DFT results

GGA-PBEsol gives F on O's site in a stack of amorphous HfO2 and amorphous SiO2 between TiN(001) electrodes with 1.7 more O per nm² (2.1 Å from the electrode's outer plane at interface 2 (with the amorphous SiO2), at a site bonded to 1 Si + 1 Ti, 8.6×10¹³ per cm²) (remark: one site in one model; only its sign was checked against measurements) a shift of the electron barrier (positive if the effective work function rises) of -0.21 eV.
HSE gives interstitial O in a stack of monoclinic ZrO2(010) between TiN(001) electrodes (2.0 Å from the electrode's outer plane at interface 1, 9.2×10¹³ per cm²) (remark: one site in one model; the defect moves or rebonds away from this site; only its sign was checked against measurements) a shift of the electron barrier (positive if the effective work function rises) of 0.27 eV.
r²SCAN predicts that O interstitial in a TiN(111)-electroded amorphous HfO2 stack with 5.2 extra O atoms per nm² of area (1.3 Å from the electrode's outer plane at interface 1, 8.6×10¹³ per cm²) (remark: one site in one model; the defect moves or rebonds away from this site; includes a wider rearrangement of the stack; the oxide holds a little charge at the Fermi level; only its sign was checked against measurements) has a shift of the electron barrier (positive if the effective work function rises) of 0.47 eV.
LAK predicts that O interstitial in an electrode/dielectric/electrode stack of (001)-oriented monoclinic HfO2 between TaN(001) (1.9 Å from the electrode's outer plane at interface 1, 7.5×10¹³ per cm²) (remark: one site in one model; the defect moves or rebonds away from this site; only its sign was checked against measurements) has a shift of the electron barrier (positive if the effective work function rises) of 0.02 eV.
LAK predicts that V_O in a TiN(001)/a-Al2O3/TiN(001) stack (3.5 Å from the electrode's outer plane at interface 2, in the amorphous Al2O3, at a site bonded to 3 Al, 8.6×10¹³ per cm²) (remark: one site in one model; another form of the defect shifts it differently; only its sign was checked against measurements) has a shift of the electron barrier (positive if the effective work function rises) of -0.04 eV.
HSE predicts that La on Zr's site in a stack of orthorhombic Hf0.5Zr0.5O2 between W(001) electrodes with 6.0 more O per nm² (2.7 Å from the electrode's outer plane at interface 1, at a site bonded to 7 O, 7.5×10¹³ per cm²) (remark: one site in one model; includes a wider rearrangement of the stack; another form of the defect shifts it differently; only its sign was checked against measurements) has a shift of the electron barrier (positive if the effective work function rises) of -0.19 eV.
LAK predicts that O on N's site in a stack of orthorhombic Hf0.5Zr0.5O2 between TiN(111) electrodes with 5.6 more O per nm² (3.5 Å inside the electrode from interface 1, at a site bonded to 6 Ti, 6.3×10¹³ per cm²) (remark: one site in one model; the oxide holds a little charge at the Fermi level; only its sign was checked against measurements) has a shift of the electron barrier (positive if the effective work function rises) of -0.01 eV.
LAK gives a Ti vacancy in a stack of monoclinic HfO2(001) between Ti3AlC(001) electrodes (4.1 Å inside the electrode from interface 1, at a site bonded to 4 Al + 2 C, 7.5×10¹³ per cm²) (remark: one site in one model; only its sign was checked against measurements) a shift of the electron barrier (positive if the effective work function rises) of 0.01 eV.